Ta solute atom at the [001] symmetric tilt Σ5 (210) grain boundary in face-centred cubic Rh (A = 0.81 nm² per solute) was studied in r2SCAN (remark: this method missed its lab check), where its segregation energy from a substitutional site in bulk Rh (negative if bound) (most stable site) equals -0.10 eV.